double perovskite NaPr<sub>2</sub>IrO<sub>6</sub>, 193Ir Mössbauer parameters
functional: r2SCAN
quadrupolar splitting for Ir: 4.43 mm/s
EFG tensor eigenvalue V<sub>zz</sub> for Ir: 28.7 ×10²¹ V/m²
asymmetry parameter η of the Ir EFG tensor: 0.13

orthorhombic IrSI (Pmmn, No. 59), 193Ir Mössbauer parameters
functional: r2SCAN+rVV10
quadrupolar splitting for Ir: 0.82 mm/s
EFG tensor eigenvalue V<sub>zz</sub> for Ir: 5.16 ×10²¹ V/m²
asymmetry parameter η of the Ir EFG tensor: 0.45

SrAu2 (I41/amd), 197Au Mössbauer spectrum
functional: r2SCAN
quadrupolar splitting for Au: 3.41 mm/s
EFG tensor eigenvalue V<sub>zz</sub> for Au: 30.4 ×10²¹ V/m²
asymmetry parameter η of the Au EFG tensor: 0.60

AuKCl₂ (R-3m), 197Au Mössbauer effect
functional: r2SCAN+rVV10
quadrupolar splitting for Au: -4.07 mm/s
EFG tensor eigenvalue V<sub>zz</sub> for Au: -38.4 ×10²¹ V/m²
asymmetry parameter η of the Au EFG tensor: 0.00

monoclinic barium iridium fluoride (Ba<sub>2</sub>IrF<sub>8</sub>) (C2/m, No. 12), 193Ir Mössbauer parameters
functional: r2SCAN
quadrupolar splitting for Ir: -6.35 mm/s
EFG tensor eigenvalue V<sub>zz</sub> for Ir: -38.9 ×10²¹ V/m²
asymmetry parameter η of the Ir EFG tensor: 0.61

monoclinic strontium yttrium gold telluride (SrYAuTe<sub>3</sub>) (P2<sub>1</sub>/m, No. 11), 197Au Mössbauer parameters
functional: r2SCAN+rVV10
quadrupolar splitting for Au: 0.81 mm/s
EFG tensor eigenvalue V<sub>zz</sub> for Au: 7.23 ×10²¹ V/m²
asymmetry parameter η of the Au EFG tensor: 0.62

monoclinic AuSb<sub>3</sub>Se<sub>3</sub> (P2<sub>1</sub>/m, No. 11), 197Au Mössbauer parameters
functional: r2SCAN+rVV10
quadrupolar splitting for Au: -1.11 mm/s
EFG tensor eigenvalue V<sub>zz</sub> for Au: -10.1 ×10²¹ V/m²
asymmetry parameter η of the Au EFG tensor: 0.47

orthorhombic cesium gold niobium sulfide (Cs<sub>2</sub>AuNbS<sub>4</sub>) (Fddd, No. 70), 197Au Mössbauer parameters
functional: r2SCAN+rVV10
quadrupolar splitting for Au: -1.51 mm/s
EFG tensor eigenvalue V<sub>zz</sub> for Au: -14.2 ×10²¹ V/m²
asymmetry parameter η of the Au EFG tensor: 0.17

AuY₆Te₃Se₂ (C2/m), 197Au Mössbauer effect
functional: r2SCAN+rVV10
quadrupolar splitting for Au: 0.35 mm/s

monoclinic magnesium iridium silicide (Mg<sub>2</sub>IrSi<sub>2</sub>) (C2/m, No. 12), 193Ir Mössbauer parameters
functional: r2SCAN
quadrupolar splitting for Ir: -2.91 mm/s
EFG tensor eigenvalue V<sub>zz</sub> for Ir: -18.8 ×10²¹ V/m²
asymmetry parameter η of the Ir EFG tensor: 0.07

rhombohedral yttrium iridium silicide (YIr<sub>3</sub>Si<sub>7</sub>) (R-3c, No. 167), 193Ir Mössbauer parameters
functional: r2SCAN
quadrupolar splitting for Ir: -2.15 mm/s
EFG tensor eigenvalue V<sub>zz</sub> for Ir: -13.1 ×10²¹ V/m²
asymmetry parameter η of the Ir EFG tensor: 0.62

monoclinic Ba-Ir-In compound BaIr<sub>2</sub>In<sub>8</sub> (C2/m, No. 12), 193Ir Mössbauer parameters
functional: r2SCAN
quadrupolar splitting for Ir: -0.40 mm/s
EFG tensor eigenvalue V<sub>zz</sub> for Ir: -2.39 ×10²¹ V/m²
asymmetry parameter η of the Ir EFG tensor: 0.70

orthorhombic Ca-Au-Sn compound Ca<sub>2</sub>Au<sub>2</sub>Sn (Immm, No. 71), 197Au Mössbauer parameters
functional: r2SCAN
quadrupolar splitting for Au: 3.83 mm/s
EFG tensor eigenvalue V<sub>zz</sub> for Au: 36.0 ×10²¹ V/m²
asymmetry parameter η of the Au EFG tensor: 0.17

monoclinic CsAu(SO<sub>4</sub>)<sub>2</sub> (P2<sub>1</sub>/c, No. 14), 197Au Mössbauer parameters
functional: r2SCAN
quadrupolar splitting for Au: 0.27 mm/s
EFG tensor eigenvalue V<sub>zz</sub> for Au: 2.32 ×10²¹ V/m²
asymmetry parameter η of the Au EFG tensor: 0.71

Sr3AuIn3Ge2 (P-62m), 197Au Mössbauer spectrum
functional: r2SCAN
quadrupolar splitting for Au: -0.23 mm/s
EFG tensor eigenvalue V<sub>zz</sub> for Au: -2.16 ×10²¹ V/m²
asymmetry parameter η of the Au EFG tensor: 0.00

trigonal cesium iridium zinc hydride (CsIrZnH<sub>6</sub>) (P312, No. 149), 193Ir Mössbauer parameters
functional: r2SCAN
quadrupolar splitting for Ir: 0.41 mm/s
EFG tensor eigenvalue V<sub>zz</sub> for Ir: 2.67 ×10²¹ V/m²
asymmetry parameter η of the Ir EFG tensor: 0.00